Simulation summary

Task: estimate the LAK on r2SCAN geometries result for an O atom (bonded to 1 In, 1 Ga and 2 Zn at 1.81 to 2.34 Å) in amorphous multicomponent oxide with In, Ga and Zn cations in a mole ratio of 1:3:6 (defect-free quenched configuration #4) (remark: such values missed their lab check; a learned potential made the glass).
Answer: ¹⁷O C_Q -3.43 MHz

Task: estimate the PBEsol on HSE06 geometries result for the Mo$_{i}$ defect in monoclinic HfO$_{2}$ (charge +3, spin 1/2, about C1 symmetry, nucleus: O with 1 Mo at 2.09 Å, 3 Hf at 2.10 to 2.28 Å and 1 O at 2.40 Å, 2.09 Å from the atom with the most spin).
Answer: a$_{iso}$(¹⁷O) -4.18 MHz, ¹⁷O anisotropic HFCC A$_{aniso}$ (A∥ = A$_{iso}$ + 2A_aniso) -5.23 MHz, ¹⁷O quadrupole coupling constant -3.40 MHz and Voronoi spin population of the atom 0.035 electrons

Task: estimate the r2SCAN with a full core hole result for an O atom (neighbours In at 2.01 Å (which has 5 O), In at 2.07 Å (5 O), In at 2.08 Å (6 O); 2.83 Å from the defect) at an O vacancy (charge 0; the missing O was bonded to 3 In; nearest metals In at 1.7 Å, In at 1.8 Å, In at 2.2 Å, In at 3.2 Å and Ga at 3.6 Å) in amorphous In-Ga-Zn oxide (In:Ga:Zn = 3:1:1) (1 eV broadening, energy scale calibrated to ZnO's measured peak) (remark: such values missed their lab check; a learned potential made the glass).
Answer: O K-edge XANES onset energy at σ = 0.25 Mb 531.06 eV, centroid energy of the O K-edge absorption spectrum between 528 and 548 eV 538.67 eV, photon energy of the 1st of 4 absorption maxima at the oxygen K edge 533.3 eV, energy position of oxygen K-edge XANES peak 2 of 4 535.7 eV, O K-edge absorption peak energy (3rd of 4 peaks) 537.9 eV and E$_{peak}$ (O K-edge XAS, peak 4 of 4) 540.3 eV

Q: What does r2SCAN+rVV10 give for the reaction GeH4(g) → GeH3* + H* (dissociative adsorption) at the two atoms of one dimer (bare Si and bare Si) on clean (001)-oriented Si$_{0.25}$Ge$_{0.75}$ surface with a 2×1 surface unit cell (in-plane supercell area 2.51 nm²) (remark: not checked against measurements; one random arrangement of the alloy)?
A: The reactant adsorption energy (negative if bound) is -0.38 eV and the ΔE$_{rxn}$ from the separated reactants to the product is -2.35 eV.

Task: estimate the r2SCAN with semicore states result for an In atom (bonded to 5 O at 2.04 to 2.28 Å) in amorphous multicomponent oxide with In, Ga and Zn cations in a mole ratio of 2:2:1 (defect-free quenched configuration #4) (remark: such values missed their lab check, which had only other elements; a learned potential made the glass).
Answer: ¹¹⁵In quadrupolar coupling constant C_Q -247 MHz

Q: What does transition-state theory on r2SCAN-D4//PBE0-D3(BJ) give for the gas-phase reaction Ga(OiPr) → Ga(OH) + propene (remark: not checked against measurements)?
A: The decadic logarithm of k∞ in s⁻¹ at a temperature of 200 °C is -13.4, the decadic logarithm of k∞ in s⁻¹ at a temperature of 300 °C is -8.6 and the decadic logarithm of k∞ in s⁻¹ at a temperature of 400 °C is -5.2.

Task: estimate the r2SCAN+rVV10 result for wz-AlN:Li,Hf with 12.5% Li and 25% Hf as percentages of all cation sites (cell and ions relaxed to zero stress, one Al$_{30}$Hf$_{12}$Li$_{6}$N$_{48}$ SQS cell, single ferroelectric domain).
Answer: e33 (clamped-ion) -0.37 C/m2, relaxed-ion minus clamped-ion piezoelectric constant e33 3.69 C/m2 and C33 (clamped-ion) 378 GPa

Q: What does r2SCAN+rVV10 give for an O atom (bonded to N) of intact adsorbed NO on Ru(0001) slab with H adatoms in threefold fcc sites at full monolayer coverage (coverage = 0.99/nm2) (remark: a bond of the surface opens)?
A: The d(O–N) is 1.20 Å and the Δz above the uppermost heavy atom of the adsorbate-free surface is 2.7 Å.

Q: What does RPBE//rev-vdW-DF2 give for the conversion of adsorbed CH$_{2}$CHCO and adsorbed oxygen into adsorbed CHCHCO and adsorbed OH on Rh(111) (remark: not checked against measurements)?
A: The ΔE of reaction with adsorbates at infinite separation is 0.40 eV.

Task: estimate the transition-state theory on rev-vdW-DF2//r2SCAN+rVV10 result for the reaction GeH3* → GeH2* + H* (decomposition of an adsorbed fragment; the group's H moves to a surface Si atom that is three or more bonds from its site, and its Ge atom bonds to a surface Si atom that is bonded to its site) at the two atoms of one dimer (Si-GeH3 and Si-H) on otherwise clean Si(001)-2×1 under −1.5% in-plane strain (in-plane supercell area 2.29 nm²) (remark: r2SCAN+rVV10 missed its lab check on barriers; a bare dimer is flat rather than buckled in some state; a lower path may exist; its electronic state is in doubt; other bonds change too; the path was followed in a higher electronic state).
Answer: base-10 logarithm of the barrier-crossing rate constant in s⁻¹ at 400 °C 6.7, base-10 logarithm of the barrier-crossing rate constant in s⁻¹ at 600 °C 8.0, base-10 logarithm of the barrier-crossing rate constant in s⁻¹ at 800 °C 8.8 and base-10 logarithm of the barrier-crossing rate constant in s⁻¹ at 1000 °C 9.4

Task: estimate the PBE0-D3(BJ)/SMD//B3LYP-D4 result for the aqueous cleavage of the Ge-Si bond of GeH-Si at a corner of a ten-atom cage cut from silicon and capped with H, as on a (111) face, with Si elsewhere (a cluster model of SiGe) by water (3 further explicit waters, in pure water, direct path with no adduct) (remark: this method missed its lab check; in ωB97M-V/SMD it lies below a neighboring minimum, so is no barrier from that side).
Answer: free energy of the hydrogen-transfer transition state TS2 with respect to the isolated reactants at 25 °C 171.3 kJ mol⁻¹

Task: estimate the r²SCAN result for Ti impurity at the Σ9 (221)[1$\bar{1}$0] symmetric tilt grain boundary in body-centered cubic Mo (on a Mo site at a distance of 3.2 Å from the grain boundary plane, 1 solute atom per 0.89 nm² of boundary) (remark: this method missed its lab check).
Answer: solute binding energy relative to a substitutional site in bulk Mo, negative if bound 0.08 eV

Q: What does PBE0-D3(BJ) give for gaseous InBr3(C2H4)?
A: The R(In-Br), central atom-ligand is 2.462 Å, the R(In-C), central atom-ligand is 2.758 Å, the IAO charge on the central In is 0.79 e and the Q$_{Bader}$ of the central In is 1.44 e.

Task: estimate the a collision-limit estimate on ωB97M-V//PBE0-D3(BJ) result for the gas-phase reaction Ga(NHtBu)3 → Ga(NHtBu)2 + NHtBu (remark: not checked against measurements).
Answer: log10 of an upper bound on the high-pressure rate constant in s⁻¹ at 200 °C -17.2, log10 of an upper bound on the high-pressure rate constant in s⁻¹ at 300 °C -10.5 and log10 of an upper bound on the high-pressure rate constant in s⁻¹ at 400 °C -5.8

Task: estimate the scalar-relativistic r2SCAN result for an isolated pair of neutral Be and P atoms (lowest electronic state found, positive if the P end is positive).
Answer: dipole moment at a separation of 0.7 Å 0.77 D, dipole moment at a separation of 0.8 Å 0.69 D, dipole moment at a separation of 0.9 Å 0.35 D, dipole moment at a separation of 1 Å -0.44 D, dipole moment at a separation of 1.1 Å -1.42 D and dipole moment at a separation of 1.2 Å -2.07 D

Task: estimate the PBEsol result for wurtzite Al0.75Sc0.25N with B on 8.33% of the cation sites ((0001) film at +2% biaxial strain, one quasi-random Al32Sc12B4N48 cell, single domain) (remark: not checked against measurements).
Answer: C$_{11}$ 267 GPa, C$_{12}$ 122 GPa, C$_{13}$ 115 GPa, C$_{33}$ 172 GPa and C$_{44}$ 105 GPa

Task: estimate the RPBE+D4 result for cobalt at the coincidence interface joining Cu(111) to a graphene bilayer (one solute per 0.66 nm² of interface, 12:13 surface-cell match, rotation angle 16.1°, graphene under -1.5% and -1.5% in-plane strain) (remark: the same calculation in r2SCAN missed its lab check; an idealized interface, with no sites tried inside the graphene).
Answer: Rice-Wang ΔW$_{sep}$ per solute, solute retained on the cleaved Cu surface (< 0 embrittling) 0.01 eV

Q: What does DD-PBE0 on HSE06 geometries give for the O$_{i}$ defect in monoclinic Ga$_{2}$O$_{3}$ (charge -1, spin 1/2, about Ci symmetry, nucleus: Ga with 4 O at 1.83 to 1.91 Å, 4.58 Å from the atom with the most spin, mean of 2 alike) (remark: this charge is never the stable one; the isotropic part lacks core polarization)?
A: The isotropic hf interaction constant a of ⁶⁹Ga is -5.90 MHz and the axial hyperfine coupling constant b of ⁶⁹Ga (with A∥ = a + 2b) is 0.39 MHz.

Task: estimate the harmonic transition-state theory on RPBE//rev-vdW-DF2 result for the reaction CF2* → CF* + F* on Ir(211).
Answer: log₁₀ of the forward rate constant k$_{f}$ (s⁻¹) at 200 °C 4.8, log₁₀ of the forward rate constant k$_{f}$ (s⁻¹) at 300 °C 6.1, log₁₀ of the forward rate constant k$_{f}$ (s⁻¹) at 400 °C 7.1 and common logarithm of the rate constant of the back reaction in s⁻¹ per site, at 300 °C and unit coverages 1.6

Q: What does CCSD(T)//ωB97X-D3(BJ) give for the gas-phase dissociative ionization e⁻ + SbMe2(SMe) → SbMe(SMe)⁺ + CH3 + 2 e⁻ (remark: not checked against measurements)?
A: The 0 K thermochemical limit for the reaction is 9.40 eV.

Task: estimate the harmonic transition-state theory on optB88-vdW//rev-vdW-DF2 result for Sc(CH$_{3}$NC(CH$_{3}$)NCH$_{2}$)* → Sc* + CH$_{3}$NC(CH$_{3}$)NCH$_{2}$* on Al$_{3}$Sc(111) (mixed Al/Sc termination) (remark: the same calculation in rev-vdW-DF2 missed its lab check on barriers; no saddle was found on the path).
Answer: log₁₀ of the forward rate constant k$_{f}$ (s⁻¹) at 200 °C 0.9, log₁₀ of the forward rate constant k$_{f}$ (s⁻¹) at 300 °C 2.9, log₁₀ of the forward rate constant k$_{f}$ (s⁻¹) at 400 °C 4.4 and common logarithm of the rate constant of the back reaction in s⁻¹ per site, at 300 °C and unit coverages 10.7

Task: estimate the ωB97M-V//ωB97X-D3(BJ) result for the gas-phase ion-pair formation e⁻ + ZnMe(SMe) → Zn(SMe)⁺ + CH3⁻ + e⁻ (remark: not checked against measurements).
Answer: 0 K thermochemical limit for the reaction 10.84 eV

Task: estimate the r2SCAN+rVV10 with PBEsol's Born charges and ε∞ result for rutile TiO2 with 2 Al for Ti and 1 O vacancy in 8 formula units (lowest arrangement found, (101) film clamped to the lattice of RuO2, space group P1, the ideal rutile cell's axes, single domain at 0 K and fixed strain) (remark: this method missed its lab check; undoped rutile TiO2 comes out much too soft).
Answer: effective dielectric constant perpendicular to the film plane over a ±1 MV/cm field range 58.7, change in out-of-plane polarization from 0 to 1 MV/cm, for the stiffer sign of the field 5.00 μC/cm² and out-of-plane W$_{st}$ at 1 MV/cm (stiffer field polarity) 2.45 J/cm³

Task: estimate the HSE06 result for O$_{i}$-H$_{i}$ in β-N$_{4}$Si$_{3}$ [P6$_{3}$/m, hexagonal] (charge 0, spin 1/2, about C1 symmetry, nucleus: Si with 4 N at 1.71 to 1.75 Å, 2.94 Å from the atom with the most spin) (remark: this charge is never the stable one; the isotropic part lacks core polarization).
Answer: isotropic hyperfine constant a(²⁹Si) 9.25 MHz and silicon-29 dipolar hyperfine coupling constant (A∥ − A$_{iso}$)/2 -0.79 MHz

Q: What does HSE06 ΔSCF give for an O atom (bonded to 2 Si at 1.62 Å with an angle of 121°; 5.1 Å into the amorphous SiO2 from the interface) in a stack of SiO$_{2}$-on-silicon system with (110) substrate orientation (remark: atoms' shifts narrowly missed their lab check; one small model of the interface)?
A: The O 1s XPS peak shift towards higher binding energy from the average position inside the amorphous SiO$_{2}$ is -0.06 eV.

Task: estimate the r2SCAN+rVV10 result for the reaction [C5H7O2]* + MoOCl4 → Cl* + [C5H7O2]MoOCl3* at a full inhibitor layer of acetylacetone (enol) (bound by Hacac → C5H7O2* + ½ H2; 2.7 per nm²) on W(110) (clean surface) (in-plane cell area 1.48 nm²) (remark: not checked against measurements; other bonds change too).
Answer: E(adsorbed products) − E(separated reactants) -1.58 eV

Q: What does harmonic transition-state theory on optB88-vdW//rev-vdW-DF2 give for SiHCl$_{3}$(ads) → SiCl$_{3}$(ads) + H(ads) on TiSi(210) (Si termination, b < c < a setting) (remark: the same calculation in rev-vdW-DF2 missed its lab check on barriers)?
A: The log₁₀ of the forward rate constant k$_{f}$ (s⁻¹) at 200 °C is 12.9, the log₁₀ of the forward rate constant k$_{f}$ (s⁻¹) at 300 °C is 12.9, the log₁₀ of the forward rate constant k$_{f}$ (s⁻¹) at 400 °C is 12.9, the common logarithm of the rate constant of the back reaction in s⁻¹ per site, at 300 °C and unit coverages is 9.1 and the log10 of the reactive sticking coefficient at 300 °C is 0.0.

Q: What does transition-state theory on rev-vdW-DF2//r2SCAN+rVV10 (no better than guessing on published processes) give for the initial uptake of tricarbonyl(trimethylenemethane)ruthenium after the inhibitor bis(dimethylamino)dimethylsilane (100 Pa; a full layer wherever it stays) on TiN(111), with a full layer of O in the places of the next N, and H on one O in three versus methylated amorphous SiO2 (a model of SiOCH), with 2.8 Si-CH3 and 1.4 OH per nm² (precursor gas at 10 Pa) (remark: this method missed its lab check on sticking probabilities; first steps on ideal surfaces, not a film's selectivity; one patch of a glass that a learned potential made; the slab may have a lower form; this approach missed its lab check on selectivity; uptake on SiOCH may be too high; uptake on oxidised TiN is rough)?
A: The base-10 logarithm of the oxidized-TiN-to-SiOCH uptake rate ratio at 250 °C is 4.8.

Task: estimate the r2SCAN+rVV10 result for HNMe2 adsorbed on bare Ti(0001) (coverage 0.84 per nm², intact) (remark: the slab's magnetism is unchecked; the slab's magnetism is probably much exaggerated; some Bader basins are ill defined).
Answer: total Bader charge summed over the adsorbate atoms, net of nuclear charge -0.07 e

Task: estimate the a collision-limit estimate on ωB97M(2)//PBE0-D3(BJ) result for the gas-phase reaction BiCl2Br → BiCl2 + Br (remark: not checked against measurements).
Answer: log10 of an upper bound on the high-pressure rate constant in s⁻¹ at 200 °C -11.1, log10 of an upper bound on the high-pressure rate constant in s⁻¹ at 300 °C -6.3 and log10 of an upper bound on the high-pressure rate constant in s⁻¹ at 400 °C -2.9

Task: estimate the RPBE//r2SCAN+rVV10 result for initially bare wurtzite ZnO(10-10), after replacing 8.9 O per nm² by 2 F each (1.34 nm² cell).
Answer: shift of the vacuum level from the unmodified surface, relative to the potential deep in the slab 1.72 eV

Q: What does r²SCAN give for an O atom (bonded to 3 In and 1 Zn; to 3 In without the defect; 3.46 Å from the defect) at an O vacancy (charge 0; the missing O was bonded to 2 In and 1 Ga; nearest metals Ga at 1.8 Å, In at 1.8 Å, In at 2.7 Å, Ga at 2.9 Å and Zn at 3.3 Å) in reduced-density amorphous InGaZnO$_{4}$ (ρ = 5.53 g cm⁻³) (remark: such values missed their lab check; a learned potential made the glass)?
A: The ¹⁷O C_Q is 1.91 MHz and the EFG asymmetry parameter η is 0.06.